SiO [I4/mcm] by r2SCAN => density 2.09 g/cm³, energy above competing phases 345 meV/atom, cohesive energy 5.68 eV/atom; vs observed: SiO (phase not stated): density 2.13 g/cm³
Cu2FeRh3O7 [R3m, #160] by r2SCAN+U => calculated least direct gap 0.97 eV